Calculations on an O atom (neighbours Zn at 1.91 Å (which has 4 O), Zn at 1.93 Å (4 O), In at 2.06 Å (5 O)) in amorphous In-Ga-Zn-O (In:Ga:Zn = 1:1:2) (melt-quench model no. 7, without defects) with LAK ΔSCF on r2SCAN geometries (remark: not checked against measurements; a learned potential made the glass) yield an O 1s binding energy relative to the average for oxygen in the defect-free film of -0.38 eV.
With r2SCAN ΔSCF on HSE06 geometries, we obtain for an O atom (bonded to 2 Si at 1.62 Å with an angle of 125°; 2.6 Å from the defect's centre; 1.3 Å into the amorphous SiO2 from the interface) at interstitial H (charge -1; 3.8 Å into the amorphous SiO2 from the interface) in a stack of a-Al2O3/a-SiO2 stack (remark: atoms' shifts narrowly missed their lab check; one small model of the interface; atoms move off their sites) a ΔBE (O 1s, same atom, with defect minus without) of -1.04 eV.
With PBEsol ΔSCF on HSE06 geometries, we obtain for an O atom (bonded to 1 H at 0.97 Å and 2 Si at 1.76 to 1.87 Å; bonded to the added H; 1.0 Å into the amorphous SiO2 from the interface at the Si face (0001) of 4H-SiC) at a regular C-C bond with added 2 H (charge +2; 0.1 Å into the 4H-SiC from the interface at the Si face (0001) of 4H-SiC) in a stack of SiO2 on the polar planes of SiC (4H polytype, model 4) (remark: atoms' shifts narrowly missed their lab check; one small model of the interface; a bond of the stack has broken; the named bond stays whole, and another breaks) an O 1s XPS peak shift toward higher binding energy from the average position inside the amorphous SiO2 before the defect is introduced of 3.05 eV, an oxygen 1s chemical shift excluding final-state screening, referred to the average photoemission line inside the amorphous SiO2 film without the defect of 3.52 eV and a total minus initial-state O 1s BE shift, both measured from the mean line inside the amorphous SiO2 with the defect absent of -0.47 eV.
With PBEsol ΔSCF on r2SCAN+rVV10 geometries, we obtain for an O atom (bonded to Ti of the surface; accepting an H bond from N) of reacted O3 (split into HO2 (with H from the slab, on Ti) and O (on Ti)) on NH/TiN(111) (1 ML, bulk-continuation N sites) (surface concentration Γ = 1.08 nm⁻²) (remark: not checked against measurements; an idealized termination; other products may be lower) an O 1s XPS BE shift (ref. O bonded to O in O3 gas, adsorbate-free surface WF added) of -10.39 eV.
Calculations on an O atom (in C2H6GaO3; bonded to O and Ga, and to Ga of the surface) of the adsorbed product of the step O-GaMe2* + O3 → O-GaMe(OOOMe)* (earlier: GaMe3 binds at O-H and loses Me as CH4) on hydroxylated (010) surface of β-Ga2O3 with OH densities of 5.8 nm⁻² (terminal) and 5.8 nm⁻² (bridging) (surface concentration Γ = 0.73 nm⁻²) with r2SCAN ΔSCF on r2SCAN+rVV10 geometries (remark: not checked against measurements; the product may have lower forms) yield an O 1s BE shift (reference: O attached to O in O3 vapor) of -4.33 eV, an initial-state (IS) contribution to the O 1s core-electron binding energy (CEBE) shift from O bound to another O atom in gaseous O3 of -1.66 eV and a final-state contribution to the O 1s core-level shift relative to O bonded to O in gas-phase O3 of -2.67 eV.
Calculations on an O atom (bonded to 1 Al at 1.73 Å, 1 Zn at 1.94 Å and 1 In at 2.06 Å; 2.8 Å from the defect's centre; 0.2 Å into the amorphous In3GaZn2O8 from the interface) at an O vacancy with added H (charge +1; 0.8 Å into the amorphous In3GaZn2O8 from the interface) in a stack of a-Al2O3/a-In3GaZn2O8 stack with HSE06 ΔSCF (remark: atoms' shifts narrowly missed their lab check; one small model of the interface) yield an O 1s XPS peak shift toward higher binding energy from the average position inside the amorphous In3GaZn2O8 before the defect is introduced of 0.94 eV.
With LAK ΔSCF on r2SCAN geometries, we obtain for an O atom (neighbours Ga at 1.92 Å (which has 5 O), Ga at 1.94 Å (3 O), Zn at 2.02 Å (4 O), Zn at 2.08 Å (5 O); 2.94 Å from the defect) at an O vacancy holding two H (charge 0; as two H on metals; the missing O was bonded to 2 Ga and 2 Zn; nearest metals Ga at 2.2 Å, Ga at 2.4 Å, Zn at 2.5 Å, Zn at 2.6 Å and Ga at 3.6 Å) in amorphous Ga-Zn oxide (Ga:Zn = 2:1) (remark: not checked against measurements; a learned potential made the glass) an O 1s binding energy relative to the average for oxygen in the defect-free film of -0.08 eV.
Calculations on Na on Mg's site next to interstitial H in MgO (space group Fm-3m) (charge 0, atom: O with 1 H at 0.97 Å, 5 Mg at 2.09 to 2.29 Å and 1 Na at 2.35 Å, 1.0 Å from the defect) with HSE06 ΔSCF on r2SCAN geometries (remark: such values missed their lab check) yield a ΔBE(O 1s) vs. defect-free bulk of 2.80 eV.
Calculations on an O atom (in C5MoO5; bonded to C and Mo) of reacted Mo(CO)6 (split into C5MoO5 (on Pd) and CO (on Pd)) on adsorbate-free Pd (111) facet (surface concentration Γ = 0.95 nm⁻²) with RPBE ΔSCF on r2SCAN+rVV10 geometries (remark: not checked against measurements; other products may be lower) yield a core-level shift (CLS) of O 1s, after addition of the surface's pre-adsorption work function, with respect to O bound to C in the free hexacarbonylmolybdenum(0) molecule of -3.39 eV.
Calculations on an O atom (neighbours Zn at 1.85 Å (which has 3 O), Ga at 1.96 Å (5 O), Zn at 1.98 Å (4 O), Zn at 2.10 Å (4 O); 3.27 Å from the defect) at an O vacancy (charge 0; the missing O was bonded to 4 Zn; nearest metals Zn at 1.6 Å, Zn at 1.8 Å, Zn at 1.9 Å, Zn at 2.6 Å and Ga at 3.5 Å) in amorphous In-Ga-Zn oxide (In:Ga:Zn = 1:3:6) with HSE06 ΔSCF on r2SCAN geometries (remark: not checked against measurements; a learned potential made the glass) yield an O 1s binding energy relative to the average for oxygen in the defect-free film of -0.35 eV.
Calculations on an O atom (bonded to 2 Si at 1.62 Å with an angle of 124°; 3.3 Å from the defect's centre; 2.2 Å into the amorphous SiO2 from the interface) at a Ge dangling bond (backed by two Si and one Ge) with added F (charge 0; 0.6 Å into the Si0.25Ge0.75 from the interface) in a stack of SiO2 on relaxed Si0.25Ge0.75(001) with PBEsol ΔSCF on HSE06 geometries (remark: atoms' shifts narrowly missed their lab check; one small model of the interface; the alloy is an ordered stand-in) yield an O 1s XPS peak shift toward higher binding energy from the average position inside the amorphous SiO2 before the defect is introduced of -0.54 eV, an oxygen 1s chemical shift excluding final-state screening, referred to the average photoemission line inside the amorphous SiO2 film without the defect of -0.34 eV and a total minus initial-state O 1s BE shift, both measured from the mean line inside the amorphous SiO2 with the defect absent of -0.20 eV.
Calculations on an O atom (bonded to 2 Hf at 1.92 to 2.12 Å and 1 Mg at 1.95 Å; bonded to the added Mg; 3.4 Å into the monoclinic HfO2(001) from the electrode's outer plane) at Mg on Hf's site (2.9 Å into the monoclinic HfO2(001) from the electrode's outer plane) in a stack of Ti3AlC(001)/m-HfO2(001)/Ti3AlC(001) stack with PBEsol ΔSCF on r2SCAN geometries (remark: atoms' shifts narrowly missed their lab check; one small model of the interface; the stack's own moments are left out) yield a ΔBE (O 1s, same atom, with defect minus without) of -0.41 eV, a ΔEB^initial(O 1s) vs. the same atom without the defect of -0.54 eV and a contribution of final-state screening to the oxygen 1s XPS shift compared with the same atom without the defect of 0.13 eV.
With PBEsol ΔSCF on HSE06 geometries, we obtain for an O atom (bonded to 1 Si at 1.64 Å, 1 Hf at 2.16 Å and 1 Zr at 2.20 Å; 3.1 Å from the defect's centre; 0.1 Å into the orthorhombic Hf0.5Zr0.5O2 from the interface) at an O vacancy with added 2 H (charge +2; at the interface) in a stack of o-Hf0.5Zr0.5O2(100)/a-SiO2 heterostructure (remark: atoms' shifts narrowly missed their lab check; one small model of the interface; the alloy is an ordered stand-in) a ΔBE (O 1s, same atom, with defect minus without) of 0.65 eV, a ΔEB^initial(O 1s) vs. the same atom without the defect of 0.72 eV and a contribution of final-state screening to the oxygen 1s XPS shift compared with the same atom without the defect of -0.07 eV.
Calculations on an O atom (bonded to 1 Ti at 1.98 Å and 2 Hf at 2.12 Å; 2.4 Å from the defect's centre; 1.9 Å into the monoclinic HfO2(010) from the electrode's outer plane) at an O vacancy (4.1 Å into the monoclinic HfO2(010) from the electrode's outer plane) in a stack of O-enriched TiN(001)/monoclinic HfO2(010)/TiN(001) heterostructure (O excess of 7.5 nm⁻²) with LAK ΔSCF on r2SCAN geometries (remark: atoms' shifts narrowly missed their lab check; one small model of the interface; includes a wider rearrangement of the stack; atoms move off their sites; the defect has rebonded away from its first site; a lower structure may be missing) yield a ΔBE (O 1s, same atom, with defect minus without) of 0.69 eV.
With r2SCAN ΔSCF on r2SCAN+rVV10 geometries, we obtain for an O atom (in C8H10O2Ru; bonded to C, and to Hf of the surface) of the adsorbed product of the step Ru(dmbd)(CO)3 → Ru(dmbd)(CO)2* + CO (dmbd = 2,3-dimethylbutadiene) on surface-hydroxylated m-HfO2(-111) (2.3 OH_t and 2.3 OH_br per nm²) (surface concentration Γ = 0.76 nm⁻²) (remark: not checked against measurements; the product may have lower forms) a core-level O 1s binding-energy shift (relative to O bonded to C in gaseous Ru(dmbd)(CO)3) of -1.20 eV, an initial-state part of the O 1s shift (relative to O bonded to C in gaseous Ru(dmbd)(CO)3) of 0.02 eV and a final-state (screening) part of the O 1s shift (relative to O bonded to C in gaseous Ru(dmbd)(CO)3) of -1.22 eV.
With PBEsol ΔSCF on r2SCAN+rVV10 geometries, we obtain for an O atom (bonded to C and Si) of intact adsorbed (3-aminopropyl)triethoxysilane on adsorbate-free Mo (110) facet (surface concentration Γ = 0.65 nm⁻²) (remark: not checked against measurements; the hole is probably overscreened in this small cell; a charge-transfer final state, so the main line may lie higher) a core-level O 1s binding-energy shift (relative to O bonded to C and Si in gaseous APTES, after adding the adsorbate-free surface's work function) of 0.35 eV.
Calculations on an O atom (bonded to 1 S at 1.54 Å, 1 Al at 1.87 Å and 1 In at 2.43 Å; bonded to the added S; at the interface) at an O vacancy with added S (charge +6; 0.9 Å into the amorphous InGaZnO4 from the interface) in a stack of a-Al2O3/a-InGaZnO4 stack with PBEsol ΔSCF on HSE06 geometries (remark: atoms' shifts narrowly missed their lab check; one small model of the interface; includes a wider rearrangement of the stack; an unsure alignment; atoms move off their sites) yield a core-level O 1s binding-energy shift (relative to the mean line inside the atom's own layer without the defect) of 2.95 eV, an initial-state part of the O 1s shift (relative to the mean line inside the atom's own layer without the defect) of 3.44 eV and a final-state (screening) part of the O 1s shift (relative to the mean line inside the atom's own layer without the defect) of -0.49 eV.
Calculations on an O atom (in C4H11O2Si; bonded to C and Si; accepting an H bond from O) of the adsorbed product of the step O-Si(nPr)(OMe)2* + H2O → O-Si(nPr)(OH)(OMe)* + MeOH (earlier: Si(nPr)(OMe)3 binds at O-H and loses OMe as MeOH) on hydroxylated α-cristobalite SiO2(101) (single silanols, 4.9 OH/nm²) (surface concentration Γ = 0.61 nm⁻²) with r2SCAN ΔSCF on r2SCAN+rVV10 geometries (remark: not checked against measurements; the product may have lower forms) yield a core-level O 1s binding-energy shift (relative to O bonded to C and Si in gaseous Si(nPr)(OMe)3) of 0.31 eV.
With PBEsol ΔSCF on HSE06 geometries, we obtain for an O atom (bonded to 4 In at 2.09 to 2.30 Å; 3.8 Å from the defect's centre; 4.8 Å into the amorphous In2O3 from the interface) at an O vacancy (charge +2; 2.6 Å into the amorphous In2O3 from the interface) in a stack of amorphous HfO2 on amorphous In2O3 (remark: atoms' shifts narrowly missed their lab check; one small model of the interface; includes a wider rearrangement of the stack) a ΔBE (O 1s, same atom, with defect minus without) of 0.88 eV, a ΔEB^initial(O 1s) vs. the same atom without the defect of 0.97 eV and a contribution of final-state screening to the oxygen 1s XPS shift compared with the same atom without the defect of -0.09 eV.
Calculations on an O atom (bonded to 3 Hf at 2.06 to 2.12 Å; 3.3 Å from the defect's centre; 1.8 Å into the amorphous HfO2 from the interface) at interstitial O (charge -2; 1.1 Å into the amorphous InGaZnO4 from the interface) in a stack of a-HfO2/a-InGaZnO4 stack with r2SCAN ΔSCF on HSE06 geometries (remark: atoms' shifts narrowly missed their lab check; one small model of the interface; includes a wider rearrangement of the stack; atoms move off their sites) yield a ΔBE (O 1s, same atom, with defect minus without) of -0.43 eV.
Calculations on a vacancy of O next to a vacancy of O in HfSiO4 (space group I41/amd) (charge +2, atom: O with 1 Si at 1.66 Å and 2 Hf at 2.09 to 2.27 Å, 2.4 Å from the defect) with HSE06 ΔSCF on r2SCAN geometries (remark: such values missed their lab check) yield a ΔBE(O 1s) vs. defect-free bulk of 0.96 eV.
With r2SCAN ΔSCF, we obtain for an O atom (neighbours Zn at 1.99 Å (which has 4 O), In at 2.14 Å (6 O), In at 2.21 Å (5 O), In at 2.44 Å (6 O); 2.55 Å from the defect) at an O vacancy holding one H (charge -1; as H on metal; the missing O was bonded to 1 In and 2 Zn; nearest metals Zn at 1.6 Å, Zn at 1.8 Å, In at 1.8 Å, In at 2.8 Å and Zn at 2.8 Å) in amorphous In-Ga-Zn-O (In:Ga:Zn = 1:1:4) (remark: not checked against measurements; a learned potential made the glass; metals trap two of the electrons, and in HSE06 such forms are almost never as stable as charge +1; without the cell's charged background, about 0.2 eV higher per unit of positive charge) an O 1s binding energy relative to the average for oxygen in the defect-free film of -0.73 eV.
With r2SCAN ΔSCF on HSE06 geometries, we obtain for an O atom (bonded to 1 H at 0.99 Å and 2 Ge at 1.88 to 1.90 Å; bonded to the added H; 4.8 Å into the amorphous GeO2 from the interface) at interstitial H (charge +1; 3.8 Å into the amorphous GeO2 from the interface) in a stack of (001)Ge/GeO2 structure (remark: atoms' shifts narrowly missed their lab check; one small model of the interface; a final state kept from drawing electrons into an empty level) a ΔBE (O 1s, same atom, with defect minus without) of 2.84 eV.
With r2SCAN ΔSCF, we obtain for an O atom (neighbours Zn at 1.95 Å (which has 4 O), Zn at 1.99 Å (4 O), Zn at 2.05 Å (4 O), Ga at 2.14 Å (4 O); 2.55 Å from the defect) at an O vacancy holding one H (charge +1; as H on metal; the missing O was bonded to 2 In, 1 Ga and 1 Zn; nearest metals Ga at 1.7 Å, In at 2.2 Å, In at 2.5 Å, Zn at 2.5 Å and Ga at 3.2 Å) in amorphous In-Ga-Zn-O (In:Ga:Zn = 2:1:3) (remark: not checked against measurements; a learned potential made the glass; without the cell's charged background, about 0.2 eV higher per unit of positive charge) an O 1s binding energy relative to the average for oxygen in the defect-free film of 0.09 eV.
With r2SCAN ΔSCF, we obtain for V_{O}-Zr_{Sc} in C-type O3Sc2 (charge -1, on the Sc site with 6 O at 2.08 to 2.16 Å, atom: O with 3 Sc at 2.07 to 2.16 Å and 1 Zr at 2.28 Å, 2.3 Å from the defect) (remark: such values missed their lab check) a ΔBE(O 1s) vs. defect-free bulk of -0.33 eV, an initial-state term of ΔEB(O 1s) (defective minus perfect crystal) of -0.16 eV and a final-state term of the O 1s CLS (referenced to the defect-free bulk) of -0.17 eV.
Calculations on Hf on La's site next to Si on La's site in hexagonal La2O3 (space group P-3m1) (charge +2, atom: O with 1 Si at 1.68 Å, 1 Hf at 2.17 Å and 2 La at 2.55 Å, 1.7 Å from the defect) with PBEsol ΔSCF on r2SCAN geometries (remark: such values missed their lab check) yield an O 1s core-level shift relative to the same site in the perfect crystal of 1.54 eV and an O 1s core-level binding energy shift relative to the average over O sites in the perfect crystal of 1.67 eV.
Calculations on an added O atom (bonded to 1 Ga at 1.90 Å, 1 Zn at 2.04 Å and 2 In at 2.25 to 2.29 Å; 6.5 Å into the amorphous InGa3Zn2O8 from the interface) at interstitial O (charge -2; 6.5 Å into the amorphous InGa3Zn2O8 from the interface) in a stack of a-Al2O3/a-InGa3Zn2O8 stack with PBEsol ΔSCF on HSE06 geometries (remark: atoms' shifts narrowly missed their lab check; one small model of the interface; includes a wider rearrangement of the stack; atoms move off their sites) yield an O 1s XPS peak shift toward higher binding energy from the average position inside the amorphous InGa3Zn2O8 before the defect is introduced of -0.31 eV, an oxygen 1s chemical shift excluding final-state screening, referred to the average photoemission line inside the amorphous InGa3Zn2O8 film without the defect of -0.11 eV and a total minus initial-state O 1s BE shift, both measured from the mean line inside the amorphous InGa3Zn2O8 with the defect absent of -0.20 eV.
With r2SCAN ΔSCF, we obtain for an O atom (of a hydroxyl; neighbours Zn at 2.01 Å (which has 4 O), Zn at 2.06 Å (4 O), In at 2.17 Å (5 O); H at 0.999 Å; 1.0 Å from the defect) at an O vacancy holding two H (charge +2; as one H on metal and a hydroxyl; the missing O was bonded to 4 Zn; nearest metals Zn at 1.9 Å, Zn at 2.0 Å, Zn at 2.2 Å, Zn at 2.4 Å and Zn at 2.7 Å) in amorphous ternary oxide containing indium and zinc in a mole ratio of 1 to 5 (remark: a learned potential made the glass; without the cell's charged background, about 0.2 eV higher per unit of positive charge) an O 1s binding energy relative to the average for oxygen in the defect-free film of 1.50 eV.
With HSE06 ΔSCF on r2SCAN geometries, we obtain for V_{O}-La_{Zr} in monoclinic O2Zr (space group #14) (charge +1, on the O site with 3 Zr at 2.05 to 2.16 Å, atom: O with 4 Zr at 2.12 to 2.41 Å, 2.2 Å from the defect) (remark: such values missed their lab check) an O 1s core-level shift relative to the same site in the perfect crystal of 0.68 eV and an O 1s core-level binding energy shift relative to the average over O sites in the perfect crystal of 0.93 eV.
With HSE06 ΔSCF, we obtain for an O atom (bonded to 2 Si at 1.64 to 1.65 Å with an angle of 115°; 4.7 Å from the defect's centre; 1.4 Å into the amorphous SiO2 from the interface) at an O vacancy (charge 0; 5.2 Å into the amorphous SiO2 from the interface) in a stack of SiO2-on-Si3N4 structure (remark: atoms' shifts narrowly missed their lab check; one small model of the interface) a ΔBE (O 1s, same atom, with defect minus without) of 0.02 eV.
Calculations on an O atom (bonded to 1 B at 1.35 Å and 1 Si at 1.60 Å with an angle of 151°; bonded to the added B; 4.2 Å into the amorphous SiO2 from the interface) at a Si dangling bond (backed by three O) with B in place of the Si (charge 0; 4.1 Å into the amorphous SiO2 from the interface) in a stack of SiO2 on Si0.75Ge0.25(110) strained to Si with HSE06 ΔSCF (remark: atoms' shifts narrowly missed their lab check; one small model of the interface) yield a ΔBE (O 1s, same atom, with defect minus without) of 0.26 eV.
With LAK ΔSCF on r2SCAN geometries, we obtain for an O atom (neighbours In at 2.06 Å (which has 5 O), In at 2.07 Å (6 O), In at 2.14 Å (6 O)) in amorphous In-Ga-Zn oxide (In:Ga:Zn = 3:2:1) (defect-free, quenched sample 5) (remark: not checked against measurements; a learned potential made the glass) an O 1s binding energy relative to the average for oxygen in the defect-free film of -0.69 eV.